Calculated properties

intermediate in the aqueous oxidation of the Si-Si bond of SiF2-Si on an edge of a ten-atom cage cut from silicon and capped with H, as on a (100) face (a cluster model of silicon) by H2SO5, 3 further explicit waters, etchant at 1 mol/L, its parts already together, multistep oxidation; at this point: adduct | ωB97M-V/SMD//B3LYP-D4 | WBI of the Si–Si bond to the leaving group 0.85 | central Si atomic charge (IAO) 1.22 e | leaving Si atom charge (IAO) -0.03 e | Wiberg bond index of the newly formed Si–O bond 0.52
first transition state in the aqueous cleavage of the Si-Si bond of SiF₃-SiH(SiH₃)₂ (a cluster model of silicon) by HF₂⁻, 3 further explicit waters, etchant at 1 mol/L, associative path; at this point: Si-F forms and H transfer | ωB97M-V/SMD//B3LYP-D4 | WBI of the Si–Si bond to the leaving group 0.92 | central Si atomic charge (IAO) 1.68 e | leaving Si atom charge (IAO) -0.05 e | Si-F Wiberg bond order (forming bond) 0.16
third transition state in the aqueous cleavage of the Si-Si bond of SiF3-SiH2CH3 (a cluster model of carbon-doped silicon) by water, 3 further explicit waters, in pure water, associative path; at this point: Si-Si breaks and H transfer | ωB97M-V/SMD//B3LYP-D4 | WBI of the Si–Si bond to the leaving group 0.30 | central Si atomic charge (IAO) 1.91 e | leaving Si atom charge (IAO) 0.32 e
second transition state in the aqueous cleavage of the Si-Si bond of Si(OH)F-Si on an edge of a ten-atom cage cut from silicon and capped with H, as on a (100) face (a cluster model of silicon) by HF2⁻ with NH4⁺, 3 further explicit waters, etchant at 1 mol/L, its parts already together, associative path; at this point: Si-Si breaks | ωB97M-V/SMD//B3LYP-D4 | WBI of the Si–Si bond to the leaving group 0.13 | central Si atomic charge (IAO) 1.59 e | leaving Si atom charge (IAO) -0.42 e
the second transition state in the aqueous oxidation of the Si-Si bond of Si(OH)-Si at a corner of a ten-atom cage cut from silicon and capped with H, as on a (111) face (a cluster model of silicon) by H2SO5, 3 further explicit waters, etchant at 1 mol/L, its parts already together, multistep oxidation; at this point: Si-O forms, Si-Si breaks, O-O breaks and 2 H transfers | ωB97M-V/SMD//B3LYP-D4 | WBI of the Si–Si bond to the leaving group 0.80 | central Si atomic charge (IAO) 0.71 e | leaving Si atom charge (IAO) 0.20 e
first transition state in the aqueous cleavage of the Si-Si bond of SiH(OSiH3)2-SiH3 (a cluster model of silicon's native oxide) by HF2⁻ with NH4⁺, 3 further explicit waters, etchant at 1 mol/L, its parts already together, associative path; at this point: Si-F forms and 2 H transfers | ωB97M-V/SMD//B3LYP-D4 | WBI of the Si–Si bond to the leaving group 0.93 | central Si atomic charge (IAO) 1.21 e | leaving Si atom charge (IAO) 0.34 e | Si-F Wiberg bond order (forming bond) 0.09
initial transition state for cleaving the Si-Si bond of SiH₂(SiH₃)-SiH₃ (cluster model of Si) with aqueous F⁻, 2 further explicit waters, etchant at 1 mol/L, associative path; at this point: Si-F forms | ωB97M-V/SMD//B3LYP-D4 | WBI of the Si–Si bond to the leaving group 0.98 | central Si atomic charge (IAO) 0.38 e | leaving Si atom charge (IAO) 0.37 e | Si-F Wiberg bond order (forming bond) 0.16
transition state 2 in the cleavage of the Si-Si bond of Si(OH)₃-SiF₃, a cluster model of Si, by H2O in aqueous solution, 3 further explicit waters, in pure water, associative path; at this point: Si-Si breaks and H transfer | ωB97M-V/SMD//B3LYP-D4 | WBI of the Si–Si bond to the leaving group 0.30 | central Si atomic charge (IAO) 1.82 e | leaving Si atom charge (IAO) 1.13 e
the second transition state in the aqueous cleavage of the Si-Si bond of Si(OH)3-Si(GeH3)3 (a cluster model of SiGe) by F⁻, 3 further explicit waters, etchant at 1 mol/L, associative path; at this point: Si-Si breaks | ωB97M-V/SMD//B3LYP-D4 | WBI of the Si–Si bond to the leaving group 0.39 | central Si atomic charge (IAO) 1.83 e | leaving Si atom charge (IAO) -0.35 e
intermediate in the aqueous oxidation of the Si-Si bond of SiF₃-SiH₂OH (a cluster model of silicon) by HO₂⁻, 3 further explicit waters, etchant at 1 mol/L, multistep oxidation; at this point: adduct | ωB97M-V/SMD//B3LYP-D4 | WBI of the Si–Si bond to the leaving group 0.83 | central Si atomic charge (IAO) 1.62 e | leaving Si atom charge (IAO) 0.72 e | Wiberg bond index of the newly formed Si–O bond 0.55
first intermediate in the aqueous cleavage of the Si-Si bond of Si(SiH₃)(OH)₂-SiH₃ (a cluster model of silicon) by OH⁻, no further explicit waters, etchant at 1 mol/L, associative path; at this point: adduct | ωB97M-V/SMD//B3LYP-D4 | WBI of the Si–Si bond to the leaving group 0.84 | central Si atomic charge (IAO) 1.27 e | leaving Si atom charge (IAO) 0.23 e
second transition state in the aqueous cleavage of the Si-Si bond of SiH(SiH3)(OH)-SiH3 (a cluster model of silicon) by HF with H3O⁺, 3 further explicit waters, etchant at 1 mol/L, its parts already together, associative path; at this point: H transfer | ωB97M-V/SMD//B3LYP-D4 | WBI of the Si–Si bond to the leaving group 0.96 | central Si atomic charge (IAO) 0.76 e | leaving Si atom charge (IAO) 0.35 e